First-principles data

Compound  Symmetry  Method  Formation energy [eV atom⁻¹]
Gd1 Ir2 Si1  Cmcm, orthorhombic  DFT-r2SCAN  -1.08
Al1 O4 Pa1  I4_1/amd, tetragonal  DFT-r2SCAN  -3.61